{"formula": "trigonal AgIrTeO6", "sg": "P-31c", "xc": "DFT-r2SCAN", "elastic constant (C11) [GPa]": 241, "elastic constant (C12) [GPa]": 133, "elastic constant (C13) [GPa]": 42.2, "elastic constant (C33) [GPa]": 68.6, "elastic constant (C44) [GPa]": 13.1, "elastic constant (C15) [GPa]": -2.4}
{"formula": "orthorhombic BaRh2Ge4S6", "sg": "Pbca", "xc": "DFT-r2SCAN", "r2SCAN gap without the coupling [eV]": 1.59}
{"formula": "tetragonal TiCoPdSn", "sg": "I-4m2", "xc": "DFT-r2SCAN", "states at Fermi level with spin-orbit coupling [per eV per atom]": 0.40}
{"formula": "orthorhombic Mg5Ag6Sn", "sg": "Cmmm", "xc": "DFT-r2SCAN", "reflectance (450 nm) [%]": 75, "reflectance (550 nm) [%]": 70, "reflectance (633 nm) [%]": 69, "reflectance (650 nm) [%]": 69}
{"formula": "rhombohedral Bi3MnSe6", "sg": "R3", "xc": "r2SCAN+rVV10", "log moment slope with log volume": 0.58, "hydrostatic bulk modulus [GPa]": 54.4}
{"formula": "rhombohedral Na2SrHgBr6", "sg": "R3", "xc": "r2SCAN+rVV10", "electron density of states mass [m_e]": 0.68, "effective density of conduction states at 300 K [per cm³]": 1.4e+19, "distance to the next conduction band [eV]": 3.03, "hole mass [m_e]": 7.7, "hole density of states mass [m_e]": 17, "effective density of valence states at 300 K [per cm³]": 1.7e+21}
{"formula": "monoclinic KBa2AcS4", "sg": "P2/m", "xc": "r2SCAN+rVV10", "electron mass (along b) [m_e]": 0.35, "electron mass (along [101]) [m_e]": 0.36, "electron mass (along [10−1]) [m_e]": 2.6}
{"formula": "monoclinic Li3Bi2PuSe6", "sg": "C2/m", "xc": "DFT-r2SCAN", "formation energy [eV/atom]": -1.13}